According to DD-PBE0 on HSE06 geometries, a C dopant on an O site next to a N dopant on an O site in polar orthorhombic HfO2 (No. 29) (charge 0, spin 1/2, on the O site with 4 Hf at a mean 2.18 Å and the O site with 4 Hf at a mean 2.18 Å, about C1 symmetry, nucleus: O with 3 Hf at 2.01 to 2.26 Å, 2.59 Å from the atom with the most spin) (remark: the electron may be partly the host's own) has an isotropic ¹⁷O HFCC of -10.2 MHz, an electron–nuclear dipolar coupling constant T for ¹⁷O (A∥ = A_iso + 2T) of -4.23 MHz, a ¹⁷O quadrupolar coupling constant C_Q of 1.80 MHz and a Voronoi atomic spin population ρ of 0.031 electrons.
At the PBEsol on HSE06 geometries level, a Cl dopant on an O site next to a La dopant on an Al site in alpha-Al2O3 (charge 0, spin 1/2, about C1 symmetry, nucleus: O with 4 Al at 1.86 to 2.09 Å and 1 La at 2.81 Å, 2.81 Å from the atom with the most spin) (remark: this charge is never the stable one) shows an isotropic ¹⁷O HFCC of -67.9 MHz, an electron–nuclear dipolar coupling constant T for ¹⁷O (A∥ = A_iso + 2T) of -2.12 MHz, a ¹⁷O quadrupolar coupling constant C_Q of 1.20 MHz and a Voronoi atomic spin population ρ of 0.033 electrons.
At the r²SCAN on HSE06 geometries level, Ca on Zr's site next to F on O's site in monoclinic ZrO2 (P21/c) (charge 0, spin 1/2, on the O site with 3 Zr at a mean 2.09 Å, about C1 symmetry, nucleus: O with 1 O at 2.13 Å and 4 Zr at 2.22 to 2.35 Å, 2.13 Å from the atom with the most spin) (remark: this charge is never the stable one; in a test radical the isotropic part was over 25% off the all-electron value) shows an isotropic ¹⁷O HFCC of -82.8 MHz and an electron–nuclear dipolar coupling constant T for ¹⁷O (A∥ = A_iso + 2T) of -58.4 MHz.